Crystal; Symmetry; Case; Functional; Computed Eg^dir [eV]
ordered Si0.625Ge0.375; #215; at 2 GPa; GW (G0W0@PBE); 0.883